Calculated properties

Compound & Space group & Method & Result & measured \\
\hline
Ge$_{5}$SbTe$_{7}$(001) slab & Cm, monoclinic & r²SCAN+rVV10 & surface energy γ 0.23 J/m2 & - \\
Y$_{2}$MnSi$_{4}$ & Amm2, orthorhombic & r2SCAN & crystallographic density D$_{x}$ 4.40 g/cc; decomposition energy (negative if stable) 95 meV atom⁻¹; atomisation energy per atom 4.86 eV atom⁻¹; DOS at the Fermi level 0.39 per eV per atom & - \\
fcc In(111) slab & - & r²SCAN+rVV10 & WF 3.96 eV & In (tetragonal, In type, I4/mmm): work function = 4.08 eV \\
GaClF$_{2}$(001) slab & P-1, triclinic & r²SCAN+rVV10 & semilocal ionization energy 8.16 eV; semi-local DFT electron affinity (EA) 4.59 eV & - \\